{"compound": "LuIn3GaN5", "space_group": "R3m", "method": "r²SCAN+rVV10", "hole eff. mass (directional harmonic avg.) [m0]": 0.525}
{"compound": "La3CuN3", "space_group": "P4/mmm", "method": "BEEF-vdW", "mean atomic volume [Å³/atom]": 18}
{"compound": "Sc2TiN3", "space_group": "P-3m1, trigonal", "system": "on the lattice of Sc2HfN3", "method": "DFT-PBEsol", "(ρλ)_c [10⁻¹⁶ Ω m²]": 30.58}
{"compound": "Bi2STeCl2", "space_group": "P3m1, trigonal", "system": "+1% uniaxial strain along [0001]", "method": "DSH", "theoretical band gap E_g [eV]": 1.9}